First-principles data

According to r2SCAN, from the elastic constants, monoclinic BaB₅O₇N (space group P2₁) has a longitudinal elastic wave velocity of the polycrystalline aggregate of 9.30 km/s, a S-wave velocity V_S of the polycrystalline aggregate of 5.77 km/s and a Debye characteristic temperature from elastic data of 931 K.